Computed values

| Crystal | Space group | Method | Result |
|---|---|---|---|
| GaAlVF$_6$ | No. 149 | r2SCAN+U | mean Ga on-site force constant 24 N/m; mean Al on-site force constant 379 N/m; mean V on-site force constant 254 N/m; mean F on-site force constant 133 N/m |
| wadeite-type K$_2$Si$_4$O$_9$ | - | r2SCAN meta-GGA | mean K on-site force constant 40 N/m; mean Si on-site force constant 692 N/m; mean O on-site force constant 364 N/m |
| Cd$_2$GeSiP$_4$ | No. 82 | r2SCAN meta-GGA | mean Cd on-site force constant 96 N/m; mean Ge on-site force constant 206 N/m; mean Si on-site force constant 234 N/m; mean P on-site force constant 184 N/m |
| Ba6N2Te3 | R-3c | r2SCAN+rVV10 | mean Ba on-site force constant 66 N/m; mean N on-site force constant 71 N/m; mean Te on-site force constant 53 N/m |